A Zn atom (neighbours O at 1.89, 1.91, 1.93 and 2.08 Å; nearest metal Ga at 2.78 Å; 4.06 Å from the defect) at an O vacancy (charge +1; the missing O was bonded to 2 In and 1 Ga; nearest metals Ga at 1.8 Å, In at 2.0 Å, In at 2.5 Å, Ga at 3.5 Å and In at 3.5 Å) in amorphous InGaZnO4 (cooled at 270 K/ps) was studied in LAK on r2SCAN geometries (remark: not checked against measurements; a learned potential made the glass; the isotropic part lacks core polarization; this form is never the stable one in HSE06), where its isotropic ⁶⁷Zn hyperfine coupling constant equals 9.4 MHz, its smallest-magnitude ⁶⁷Zn A-tensor principal component equals 8.5 MHz, its principal ⁶⁷Zn hyperfine coupling constant of intermediate magnitude equals 8.7 MHz and its ⁶⁷Zn hyperfine coupling A_zz (largest-magnitude principal value) equals 10.9 MHz.
A Zn atom (neighbours O at 1.91, 1.95 and 2.00 Å; nearest metal Zn at 2.77 Å; 1.84 Å from the defect) at an O vacancy (charge +1; the missing O was bonded to 4 Zn; nearest metals Zn at 1.8 Å, Zn at 2.0 Å, Zn at 2.1 Å, Ga at 2.9 Å and Zn at 3.0 Å) in amorphous Ga-Zn-O with Ga:Zn = 1:2 was studied in r2SCAN meta-GGA (remark: not checked against measurements; a learned potential made the glass; the isotropic part lacks core polarization; this form is never the stable one in HSE06), where its isotropic ⁶⁷Zn hyperfine coupling constant equals 136 MHz, its smallest-magnitude ⁶⁷Zn A-tensor principal component equals 126 MHz, its principal ⁶⁷Zn hyperfine coupling constant of intermediate magnitude equals 130 MHz and its ⁶⁷Zn hyperfine coupling A_zz (largest-magnitude principal value) equals 152 MHz.
Within LAK on r2SCAN geometries, a Zn atom (neighbours O at 1.97, 1.99, 2.13 and 2.17 Å; H at 1.76 Å; nearest metal Zn at 2.92 Å; 1.76 Å from the defect) at interstitial H (charge 0; as H on metal; nearest metals Zn at 1.7 Å, Zn at 1.8 Å, In at 3.0 Å, In at 3.1 Å and Zn at 3.2 Å) in amorphous In-Zn-O with In:Zn = 1:1 (remark: a learned potential made the glass; the structure isn't a minimum in HSE06; the isotropic part lacks core polarization; this form is never the stable one in HSE06) is found to have an isotropic ⁶⁷Zn hyperfine coupling constant of -25.6 MHz, a smallest-magnitude ⁶⁷Zn A-tensor principal component of -7.7 MHz, a principal ⁶⁷Zn hyperfine coupling constant of intermediate magnitude of -27.4 MHz and a ⁶⁷Zn hyperfine coupling A_zz (largest-magnitude principal value) of -41.5 MHz.
A Zn atom (neighbours O at 1.88, 1.90, 2.05 and 2.23 Å; nearest metal Zn at 3.01 Å; 3.4 Å from the defect) at an O vacancy holding one H (charge 0; as H on metal; the missing O was bonded to 2 Ga and 1 Zn; nearest metals Zn at 1.8 Å, Ga at 1.9 Å, Zn at 2.5 Å, Ga at 2.8 Å and Ga at 3.3 Å) in amorphous Ga-Zn oxide (Ga:Zn = 1:1) was studied in r2SCAN meta-GGA (remark: not checked against measurements; a learned potential made the glass; the isotropic part lacks core polarization; this form is never the stable one in HSE06), where its isotropic ⁶⁷Zn hyperfine coupling constant equals 10.9 MHz, its smallest-magnitude ⁶⁷Zn A-tensor principal component equals 10.1 MHz, its principal ⁶⁷Zn hyperfine coupling constant of intermediate magnitude equals 10.6 MHz and its ⁶⁷Zn hyperfine coupling A_zz (largest-magnitude principal value) equals 11.9 MHz.
A Zn atom (neighbours O at 1.91 and 1.91 Å; nearest metal Zn at 2.61 Å; 2.23 Å from the defect) with the most spin in its sphere at an O vacancy holding one H (charge 0; as H on metal; the missing O was bonded to 4 Zn; nearest metals Zn at 1.7 Å, Zn at 2.1 Å, Zn at 2.2 Å, Zn at 2.7 Å and Ga at 3.2 Å) in amorphous Ga-Zn-O with Ga:Zn = 1:5 was studied in LAK on r2SCAN geometries (remark: not checked against measurements; a learned potential made the glass; it may ionize in a larger cell; the isotropic part lacks core polarization; this form is never the stable one in HSE06), where its isotropic ⁶⁷Zn hyperfine coupling constant equals 532 MHz, its smallest-magnitude ⁶⁷Zn A-tensor principal component equals 523 MHz, its principal ⁶⁷Zn hyperfine coupling constant of intermediate magnitude equals 525 MHz and its ⁶⁷Zn hyperfine coupling A_zz (largest-magnitude principal value) equals 548 MHz.
Within LAK on r2SCAN geometries, a Zn atom (neighbours O at 1.88, 1.98, 2.00 and 2.01 Å; nearest metal Ga at 2.92 Å; 2.54 Å from the defect) at an O vacancy holding two H (charge +1; as two H on metals; the missing O was bonded to 1 In and 3 Zn; nearest metals Zn at 1.8 Å, Zn at 1.9 Å, Zn at 2.1 Å, In at 2.6 Å and Ga at 3.2 Å) in amorphous In-Ga-Zn-O (In:Ga:Zn = 1:1:4) (remark: a learned potential made the glass; the isotropic part lacks core polarization; this form is never the stable one in HSE06) is found to have an isotropic ⁶⁷Zn hyperfine coupling constant of -6.8 MHz, a smallest-magnitude ⁶⁷Zn A-tensor principal component of -6.4 MHz, a principal ⁶⁷Zn hyperfine coupling constant of intermediate magnitude of -6.8 MHz and a ⁶⁷Zn hyperfine coupling A_zz (largest-magnitude principal value) of -7.2 MHz.
Within LAK on r2SCAN geometries, a Zn atom (neighbours O at 1.87, 1.93 and 2.04 Å; nearest metal Zn at 2.68 Å; 1.93 Å from the defect) at an O vacancy (charge +1; the missing O was bonded to 2 In and 2 Zn; nearest metals Zn at 1.8 Å, Zn at 1.9 Å, In at 2.0 Å, In at 2.4 Å and Ga at 3.7 Å) in amorphous In-Ga-Zn-O (In:Ga:Zn = 2:1:1) (remark: not checked against measurements; a learned potential made the glass; it may ionize in a larger cell; the isotropic part lacks core polarization; this form is never the stable one in HSE06) is found to have an isotropic ⁶⁷Zn hyperfine coupling constant of 104 MHz, a smallest-magnitude ⁶⁷Zn A-tensor principal component of 97.0 MHz, a principal ⁶⁷Zn hyperfine coupling constant of intermediate magnitude of 102 MHz and a ⁶⁷Zn hyperfine coupling A_zz (largest-magnitude principal value) of 113 MHz.
Within HSE06 on r2SCAN geometries, a Zn atom (neighbours O at 1.96, 1.96, 2.04 and 2.10 Å; H at 1.73 Å; nearest metal Zn at 2.85 Å; 1.73 Å from the defect) at interstitial H (charge 0; as H on metal; nearest metals Zn at 1.7 Å, Zn at 2.1 Å, Zn at 2.8 Å, Zn at 3.0 Å and Zn at 3.1 Å) in amorphous In-Zn-O with In:Zn = 1:3 (remark: a learned potential made the glass; the structure isn't a minimum in HSE06; the isotropic part lacks core polarization; this form is never the stable one in HSE06) is found to have an isotropic ⁶⁷Zn hyperfine coupling constant of -30.5 MHz, a smallest-magnitude ⁶⁷Zn A-tensor principal component of -5.8 MHz, a principal ⁶⁷Zn hyperfine coupling constant of intermediate magnitude of -37.9 MHz and a ⁶⁷Zn hyperfine coupling A_zz (largest-magnitude principal value) of -47.7 MHz.
A Zn atom (neighbours O at 1.85, 1.91 and 2.02 Å; H at 1.76 Å; nearest metal Zn at 2.85 Å; 1.76 Å from the defect) at interstitial H (charge 0; as H on metal; nearest metals Zn at 1.8 Å, Zn at 1.8 Å, Ga at 2.4 Å, Ga at 2.7 Å and Zn at 3.0 Å) in amorphous In-Ga-Zn-O (In:Ga:Zn = 1:3:6) was studied in r2SCAN meta-GGA (remark: a learned potential made the glass; the structure isn't a minimum in HSE06; the isotropic part lacks core polarization; this form is never the stable one in HSE06), where its isotropic ⁶⁷Zn hyperfine coupling constant equals -46.8 MHz, its smallest-magnitude ⁶⁷Zn A-tensor principal component equals -30.1 MHz, its principal ⁶⁷Zn hyperfine coupling constant of intermediate magnitude equals -49.0 MHz and its ⁶⁷Zn hyperfine coupling A_zz (largest-magnitude principal value) equals -61.4 MHz.
Within HSE06 on r2SCAN geometries, a Zn atom (neighbours O at 1.93, 1.94 and 2.03 Å; nearest metal Ga at 2.64 Å; 3.05 Å from the defect) at an O vacancy holding one H (charge 0; as H on metal; the missing O was bonded to 2 Ga and 1 Zn; nearest metals Ga at 1.9 Å, Ga at 2.0 Å, Zn at 2.1 Å, Ga at 2.6 Å and Zn at 3.1 Å) in amorphous Ga-Zn oxide (Ga:Zn = 2:1) (remark: not checked against measurements; a learned potential made the glass; the isotropic part lacks core polarization; this form is never the stable one in HSE06) is found to have an isotropic ⁶⁷Zn hyperfine coupling constant of 184 MHz, a smallest-magnitude ⁶⁷Zn A-tensor principal component of 172 MHz, a principal ⁶⁷Zn hyperfine coupling constant of intermediate magnitude of 176 MHz and a ⁶⁷Zn hyperfine coupling A_zz (largest-magnitude principal value) of 204 MHz.
Within HSE06 on r2SCAN geometries, a Zn atom (neighbours O at 1.87, 1.95, 2.02 and 2.11 Å; nearest metal Ga at 2.76 Å; 4.25 Å from the defect) at an O vacancy (charge +1; the missing O was bonded to 2 In and 1 Ga; nearest metals In at 2.1 Å, Ga at 2.5 Å, In at 2.6 Å, Zn at 3.1 Å and In at 4.0 Å) in amorphous In-Ga-Zn-O (In:Ga:Zn = 1:1:2) (remark: not checked against measurements; a learned potential made the glass; the isotropic part lacks core polarization; this form is never the stable one in HSE06) is found to have an isotropic ⁶⁷Zn hyperfine coupling constant of 31.2 MHz, a smallest-magnitude ⁶⁷Zn A-tensor principal component of 30.1 MHz, a principal ⁶⁷Zn hyperfine coupling constant of intermediate magnitude of 30.3 MHz and a ⁶⁷Zn hyperfine coupling A_zz (largest-magnitude principal value) of 33.4 MHz.
Within r2SCAN meta-GGA, a Zn atom (neighbours O at 2.00, 2.02, 2.03 and 2.07 Å; H at 1.69 Å; nearest metal In at 3.03 Å; 1.69 Å from the defect) at interstitial H (charge 0; as H on metal; nearest metals Zn at 1.7 Å, Zn at 1.8 Å, Zn at 2.9 Å, In at 3.1 Å and Zn at 3.2 Å) in amorphous In-Zn oxide (In:Zn = 1:2) (remark: a learned potential made the glass; the isotropic part lacks core polarization; this form is never the stable one in HSE06) is found to have an isotropic ⁶⁷Zn hyperfine coupling constant of -43.0 MHz, a smallest-magnitude ⁶⁷Zn A-tensor principal component of -30.6 MHz, a principal ⁶⁷Zn hyperfine coupling constant of intermediate magnitude of -35.8 MHz and a ⁶⁷Zn hyperfine coupling A_zz (largest-magnitude principal value) of -62.7 MHz.